Compound, Space group, System, Method, Remark, Result
AuIr2Y3Mg3, "P-62m, no. 189", -, DFT (r2SCAN), -, density of electronic states g(E) within roughly 0.4 eV on either side of the Fermi level 0.587 states/eV per atom
(100) Bi2Se2Te surface, "Immm, no. 71", 12.7-Å-thick slab, DFT (PBEsol), -, E_vac − E_CBM 4.47 eV
Ni6Fe5Si, "C2/m, no. 12", -, DFT (PBEsol), -, lattice constant a 12.10 angstrom; cell length b 4.926 angstrom; length of lattice vector c 4.300 angstrom
Y6NiBr10, P-1, "(010) surface, 8.1 Å film", hybrid DFT (HSE06), -, average distance from each atom to its closest neighbor 2.768 angstrom; extent of the slab's atomic coordinates along the surface normal 7.490 angstrom; separation of the closest pair of atoms 2.574 angstrom
(110) MoNb8 surface, "I4/mmm, no. 139", 13.8-Å-thick slab, r²SCAN+SOC, doubtful: it includes the strain energy of another functional's geometry, γ_surf 2.26 J/m²
Al5In2As5Sb2, "Cm, no. 8", "neutral V_{Sb} defect (site 2 of 2), supercell size: 42 atoms, reference: pure elements", TM, doubtful: it includes the strain energy of another functional's geometry, E_f 3.14 eV
BiPdS, "P213, no. 198", -, DFT (r2SCAN), -, lattice constant a 6.347 angstrom
SnSi6, C2/m, -, DFT (PBEsol), -, lattice constant a 6.834 angstrom; cell length b 3.945 angstrom; length of lattice vector c 22.79 angstrom
HfLi2Cs2Se4, "C222, no. 21", "neutral Li_{Hf} defect, calculated in a cell of 36 atoms", DFT (PBEsol), -, total spin magnetic moment of the cell 3 μ_B; maximum atom-resolved spin moment 0.399 μ_B
famatinite Cu3SbS4, -, "I_{S} defect, substitution level 1/16", DFT (r2SCAN), -, lattice constant a 5.426 angstrom; length of lattice vector c 10.87 angstrom; avg. dopant–NN distance (4 neighbors) 2.802 angstrom; change in average atomic volume 3.261 %
Hf2NbCN2, I4mm, -, DFT (PBEsol), -, density of electronic states g(E) within roughly 0.2 eV on either side of the Fermi level 0.291 states/eV per atom; Hill-averaged shear modulus G_H 177.5 GPa; VRH-averaged elastic modulus E 440.7 GPa; C11 507.0 GPa; C12 249.6 GPa; C13 109.0 GPa
Hg4CdZnSe2Te4, "C2, no. 5", -, hybrid DFT (HSE06), -, hole conductivity effective mass (directional harmonic mean) 1.483 m_e; alloy formation enthalpy from the C2 parent compounds CdHg2SeTe2 and ZnHg2SeTe2 0.428 meV/atom
Y2ZrZn3, P-3m1, "neutral Zr-on-Y antisite, 36-atom cell, from the pure elements", BEEF-vdW, doubtful: it includes the strain energy of another functional's geometry, E_f 0.18 eV
(100) Co3FeSc4 surface, "I4/mmm, no. 139", 6.5-Å-thick slab, HISS, -, net magnetization 0.38 μB/atom
Al2Mo3NbC2, "P3m1, no. 156", -, WC, -, density of electronic states g(E) within roughly 0.4 eV on either side of the Fermi level 0.529 states/eV per atom
AuCuV10, "C2/m, no. 12", -, PET-OMAD-S (machine-learned potential), -, transverse sound velocity v_t of the polycrystalline aggregate 2.773 km/s; θ_D from elastic constants 393.2 K
(110) GaCuPdIr surface, "F-43m, no. 216", 8.4-Å-thick slab, BEEF-vdW, -, density of electronic states g(E) within roughly 0.2 eV on either side of the Fermi level 0.546 states/eV per atom
Ga2Si2O7, "C2/m, no. 12", -, HISS, -, calculated energy band gap 6.89 eV
ZnIn3AsSe4, P1, "Ge substituting for In (site 2 of 3), 1 in 12", hybrid DFT (HSE06), doubtful: it includes the strain energy of another functional's geometry, substitution energy E_sub 1.83 eV
(101) Ru5NbTa2Ti2 surface, "P4/mmm, no. 123", 12.0-Å-thick slab, HISS, -, work function Φ 3.59 eV
PtPd5Ag4, P4/mmm, "(110) surface, 7.9 Å film", hybrid DFT (HSE06), doubtful: it includes the strain energy of another functional's geometry, γ_surf 1.21 J/m²
Mg3BeTe4, P-43m, -, HSE06@PBE, -, calculated energy band gap 3.18 eV
BiSb2GaSe6, "Cm, no. 8", -, HSEsol+SOC, -, calculated E_g^dir 0.902 eV
Sn2Mg2Sr, "P4/nmm, no. 129", "neutral Sn_{Mg} defect (5-fold site), calculated in a cell of 30 atoms", HISS, -, density of electronic states g(E) within roughly 0.4 eV on either side of the Fermi level 0.176 states/eV per atom
KMgSbCl6, P312, -, DFT (r2SCAN), doubtful, hole conductivity effective mass (directional harmonic mean) 8.021 m_e
Ti2ZrN, "Cmmm, no. 65", "Hf_{Ti} defect, substitution level 1/18", r²SCAN+D3(BJ)-ATM+SOC, doubtful: it includes the strain energy of another functional's geometry, substitution energy E_sub 0.25 eV
Ge4SSe2Te, -, "Br substituting for Se (site 1 of 2) in a sheet, 1 in 8", hybrid DFT (HSE06), -, calculated maximum bandgap in the neighbourhood of the Fermi energy 0.589 eV; calculated HOMO-LUMO energy gap ΔE_HL 0.000 eV
(110) Al3RhRu3Ti surface, "P4mm, no. 99", 4.2-Å-thick slab, DFT (r2SCAN), -, γ_surf 2.50 J/m²
Al3ZnNb2, "P63/mmc, no. 194", -, optB88-vdW, -, density of electronic states g(E) within roughly 0.4 eV on either side of the Fermi level 0.378 states/eV per atom
NiPt2Fe, "P4/mmm, no. 123", -, DFT (r2SCAN), -, density of electronic states g(E) within roughly 0.4 eV on either side of the Fermi level 0.633 states/eV per atom; spin polarization near the Fermi level -58.82 %; maximum atom-resolved spin moment 3.510 μ_B
(100) TlAuS2 surface, "P4/mbm, no. 127", 3.7-Å-thick slab, r²SCAN+SOC, -, VBM depth below vacuum 5.18 eV
CuAgSb, "I4/mmm, no. 139", -, DFT (PBEsol), without LO-TO splitting, top zone-centre optical mode 176 cm^-1